Simulation summary

Task: estimate the PBEsol result for VPd7Ge2 (space group I4/mmm).
Answer: D_calc 10.21 g/cm^3, average nearest-neighbor distance 2.537 angstrom, a-axis length 3.928 angstrom, cell parameter along the c axis 19.84 angstrom and mean radius of the first coordination shell around the palladium site 2.692 angstrom

Q: What does r2SCAN give for Ti6Ga2Se (space group Fm-3m)?
A: The D_calc is 5.259 g/cm^3, the average nearest-neighbor distance is 2.545 angstrom, the a-axis length is 8.612 angstrom and the average nearest-neighbor distance at the 6-coordinate Se site is 2.400 angstrom.

Task: estimate the r2SCAN+D3(BJ) result for AsOFCl2 (space group P2_1/c, #14).
Answer: D_calc 2.698 g/cm^3, average nearest-neighbor distance 1.831 angstrom, a-axis length 9.531 angstrom, unit-cell edge length b 5.653 angstrom, cell parameter along the c axis 9.274 angstrom and β (conventional cell) 117.0 °

Q: What does r2SCAN give for Rh4Pd5 (space group I4/mmm)?
A: The D_calc is 12.07 g/cm^3, the average nearest-neighbor distance is 2.715 angstrom, the a-axis length is 8.205 angstrom, the cell parameter along the c axis is 3.856 angstrom and the average nearest-neighbor distance at the 12-coordinate Pd site is 2.735 angstrom.

Q: What does PBEsol give for Pb2ZnPtO6 (space group R3, #146) (47% unlike-species pairs, R3 ordering)?
A: The D_calc is 9.254 g/cm^3, the average nearest-neighbor distance is 2.043 angstrom, the a-axis length is 5.492 angstrom and the cell parameter along the c axis is 31.78 angstrom.

Q: What does r2SCAN give for Cd7S6Te (space group R-3m, #166)?
A: The D_calc is 6.126 g/cm^3, the average nearest-neighbor distance is 2.752 angstrom, the a-axis length is 3.918 angstrom, the cell parameter along the c axis is 67.72 angstrom and the average nearest-neighbor distance at the 6-coordinate Cd site is 2.780 angstrom.

Task: estimate the HSE06+D3 result for C6Br6 (space group P2_1/c, #14).
Answer: D_calc 3.305 g/cm^3, average nearest-neighbor distance 1.634 angstrom, a-axis length 8.621 angstrom, unit-cell edge length b 4.158 angstrom, cell parameter along the c axis 17.31 angstrom and β (conventional cell) 116.8 °

Q: What does PBEsol give for Pt5FeV2 (space group P-4m2, #115) (remark: doubtful)?
A: The D_calc is 16.81 g/cm^3, the average nearest-neighbor distance is 2.676 angstrom, the a-axis length is 3.806 angstrom, the cell parameter along the c axis is 7.729 angstrom and the mean radius of the first coordination shell around the platinum site is 2.786 angstrom.

Task: estimate the r2SCAN result for Ni3Mn2Ge (space group P6_3/mmc, #194).
Answer: D_calc 7.928 g/cm^3, average nearest-neighbor distance 2.462 angstrom, a-axis length 4.827 angstrom, cell parameter along the c axis 7.445 angstrom and average nearest-neighbor distance at the 12-coordinate Ni site 2.574 angstrom

Q: What does r2SCAN give for GaPt (space group Pm-3m, #221)?
A: The D_calc is 14.78 g/cm^3, the average nearest-neighbor distance is 2.684 angstrom, the a-axis length is 3.099 angstrom and the average nearest-neighbor distance at the 8-coordinate Ga site is 2.684 angstrom.

Task: estimate the r2SCAN result for CaBNO5 (space group P3_121, #152).
Answer: D_calc 3.066 g/cm^3, average nearest-neighbor distance 1.512 angstrom, a-axis length 6.441 angstrom, cell parameter along the c axis 6.554 angstrom and average nearest-neighbor distance at the 4-coordinate N site 1.413 angstrom

Q: What does PBEsol give for FeTiSi2 (space group Fm-3m, #225)?
A: The D_calc is 5.327 g/cm^3, the average nearest-neighbor distance is 2.529 angstrom, the a-axis length is 5.842 angstrom and the average nearest-neighbor distance at the 8-coordinate Ti site is 2.529 angstrom.

Task: estimate the r2SCAN result for Rh3CoSb4P4 (space group P1, #1).
Answer: D_calc 7.547 g/cm^3, average nearest-neighbor distance 2.383 angstrom, a-axis length 6.137 angstrom, unit-cell edge length b 6.188 angstrom, cell parameter along the c axis 6.200 angstrom and average nearest-neighbor distance at the 4-coordinate Sb site 2.621 angstrom

Task: estimate the r2SCAN result for Pt5Hf3 (space group Pbam, #55).
Answer: D_calc 17.98 g/cm^3, average nearest-neighbor distance 2.721 angstrom, a-axis length 5.644 angstrom, unit-cell edge length b 10.39 angstrom, cell parameter along the c axis 4.761 angstrom and mean radius of the first coordination shell around the platinum site 2.971 angstrom

Task: estimate the r2SCAN result for La2PtSb2 (space group P63/mmc).
Answer: D_calc 8.101 g/cm^3, average nearest-neighbor distance 3.032 angstrom, a-axis length 4.604 angstrom, cell parameter along the c axis 16.00 angstrom and mean radius of the first coordination shell around the antimony site 3.074 angstrom

Task: estimate the r2SCAN result for Al5NiRhRu3 (space group P4mm, #99).
Answer: D_calc 7.674 g/cm^3, average nearest-neighbor distance 2.553 angstrom, a-axis length 2.978 angstrom, cell parameter along the c axis 14.63 angstrom and average nearest-neighbor distance at the 8-coordinate Rh site 2.600 angstrom

Task: estimate the r2SCAN result for Ir3CoLa2B4C2 (space group P-4m2, #115).
Answer: D_calc 10.62 g/cm^3 and average nearest-neighbor distance 1.945 angstrom

Task: estimate the r2SCAN result for NiCu2Ru5 (space group R-3m, #166).
Answer: D_calc 11.10 g/cm^3, average nearest-neighbor distance 2.517 angstrom, a-axis length 4.187 angstrom, cell parameter along the c axis 20.43 angstrom and average nearest-neighbor distance at the 3-coordinate Cu site 2.530 angstrom

When Mo3Si2 (tetragonal, I4/mcm) is measured, the density is 8.08 g/cm³ (theoretical density).
Q: What does r2SCAN give for Mo3Si2 (space group P4/mbm, #127)?
A: The D_calc is 8.029 g/cm^3, the average nearest-neighbor distance is 2.505 angstrom, the a-axis length is 6.570 angstrom, the cell parameter along the c axis is 3.296 angstrom and the mean radius of the first coordination shell around the molybdenum site is 2.548 angstrom.

Task: estimate the PBEsol result for Fe4IrMnSi2 (space group P-4m2).
Answer: D_calc 9.729 g/cm^3, average nearest-neighbor distance 2.412 angstrom, a-axis length 3.982 angstrom, cell parameter along the c axis 5.669 angstrom and average nearest-neighbor distance at the 8-coordinate Mn site 2.403 angstrom

Task: estimate the PBEsol result for Sn2InPd4Sb (space group Pmm2, #25).
Answer: D_calc 10.05 g/cm^3, average nearest-neighbor distance 2.762 angstrom, a-axis length 3.369 angstrom, unit-cell edge length b 4.287 angstrom, cell parameter along the c axis 10.29 angstrom and average nearest-neighbor distance at the 9-coordinate Pd site 2.817 angstrom

As measured, CoNb2O6 (Pbcn) has a density of 5.56 g/cm³.
Q: What does HSE06 give for CoNb2O6 (cobalt(II) niobate) (space group P4_2/mnm, #136)?
A: The D_calc is 5.524 g/cm^3, the average nearest-neighbor distance is 1.981 angstrom, the a-axis length is 4.747 angstrom, the cell parameter along the c axis is 9.093 angstrom and the average nearest-neighbor distance at the 6-coordinate Co site is 2.110 angstrom.

Task: estimate the r2SCAN result for SrPt2B2 (space group Fddd).
Answer: D_calc 10.27 g/cm^3, average nearest-neighbor distance 2.291 angstrom, a-axis length 6.272 angstrom, unit-cell edge length b 10.07 angstrom, cell parameter along the c axis 10.23 angstrom and average nearest-neighbor distance at the 4-coordinate Pt site 2.159 angstrom

Task: estimate the r2SCAN result for Pt2Mo2W (space group I4mm, #107).
Answer: D_calc 16.29 g/cm^3, average nearest-neighbor distance 2.704 angstrom, a-axis length 3.276 angstrom, cell parameter along the c axis 14.55 angstrom and average nearest-neighbor distance at the 14-coordinate Pt site 2.904 angstrom